First-principles data

| Compound | Symmetry | Case | Method | Remark | Result |
|---|---|---|---|---|---|
| As4Be2GeSn | I-4 | Sb_Sn defect | r2SCAN with HSE06 band edges | - | donor level (+/0) above Ev 0.97 eV; donor level (+/0) below Ec 0.33 eV |
| B6ScTa4(021) slab | Cmmm | Ta termination above Sc | r2SCAN | - | E_vac − EF 3.57 eV |
| DyRu2Si2 | I4/mmm | dilute P impurity | r2SCAN | it replaces Si; with a chemical potential of -1.92 eV for the replaced atom | solution energy relative to the elemental solute -2.73 eV |
| BeTe4Zn3 | P-43m | Be_Zn defect, under the most favorable growth conditions for the defect | r2SCAN+rVV10 with HSE06 band edges | - | defect formation enthalpy with the Fermi energy at midgap 0.04 eV |
| KLaNaNbO5 | P4/nmm | V_Na defect, under the most favorable growth conditions for the defect | r2SCAN with HSE06 band edges | - | defect formation enthalpy with the Fermi energy at midgap 0.58 eV |
| BiO6VZn2 | P-1 | - | r2SCAN | - | average volume per atom 13.0 A^3/atom |
| β-N4Si3 | P6_3/m | Si_N–H_i | HSE06 | - | metastable double acceptor level (-/2-) above Ev 3.99 eV; metastable double acceptor level (-/2-) below Ec 1.78 eV |
| O9Sr3W2(10-2) slab | C2/c | O termination above O, from the bulk band edges | r2SCAN | - | ionisation energy 7.01 eV |